Calculated properties

crystal	space group	case	functional	result
carbon dioxide-V	-	-	DFT (PBEsol)	calculated Eg 7.6 eV
C₂₀H₁₀N₄S₂	P1̄	at p = 3 GPa	r2SCAN+rVV10	mean atomic volume 10 Å3/atom